Q: What does HSE06+BSE give for GeLi4N6SnSr3 in Cm?
A: The refractive index at 589 nm with excitons is 2.537.

Q: What does hybrid DFT (HSE06) give for O12Pb5Sn3 in P1 (remark: doubtful: it includes the strain energy of another functional's geometry)?
A: The energy of mixing from Pb2O3 and Sn2O3 in the P21/c structure is -72.06 meV/atom.